Simulation summary

Al in Fm-3m, F-H pair (F off-centre on a vacant Al site and interstitial H), 108-site supercell, 2.66 Å apart, sharing 1 host neighbour, F beside 3 Al, H beside 4 Al by r2SCAN meta-GGA → d_min(H-Al) 1.80 angstrom
tetragonal TiAl in #123, H interstitial, energetically preferred site, H with 2 Al and 4 Ti neighbors by r2SCAN meta-GGA (remark: run without spin, though r2SCAN would give the crystal moments) → d_min(H-Al) 1.98 angstrom, d_min(H-Ti) 2.00 angstrom, separation of the hydrogen atom from the closest ideal H-neighboring aluminum lattice site 1.91 angstrom
interstitial H at the L1_2 Al₃Sc Σ5 (310)[001] symmetric tilt grain boundary, 1.89 solute atoms/nm² by r2SCAN meta-GGA → minimum H–Al separation 1.87 angstrom, minimum H–Sc separation 2.03 angstrom, solute-induced expansion normal to the boundary (relative to the clean boundary) 0.05 angstrom
AuAl2 in Fm-3m, H trapped at a vacancy of Au, H next to 4 Al by r2SCAN meta-GGA → d_min(H-Al) 1.97 angstrom, d(H–V_Au) with the vacancy at the nearest ideal Au site 1.24 angstrom